Calculated properties

InP (F-43m), in shear on (001) along [100], other stresses relaxed by GGA-PBEsol (remark: not checked against measurements) → engineering shear strain at the peak stress 28 %
AlN (P63mc), wurtzite structure, in shear on (0001) along [1-100], other stresses relaxed by r²SCAN (remark: not checked against measurements) → engineering shear strain at the peak stress 28 %